Computed values

Within HISS, the (100) Ba2 S6 Th1 surface (P4$_2$/nmc) (10.9-Å-thick slab) is found to have an electron affinity (EA) of 2.58 eV. the (010) Pb4 Se2 Sn1 Te3 surface (Cm) (6.7-Å-thick slab) was studied in r²SCAN, where its electron affinity (EA) equals 3.98 eV. Within r²SCAN, the (001) Ca2 Cd1 O3 surface (Immm) (10.0-Å-thick slab) is found to have an electron affinity (EA) of 1.61 eV. Within HISS, the (11-20) surface of CaHfO3 (R-3) (5.5 Å film) is found to have an electron affinity (EA) of 1.67 eV.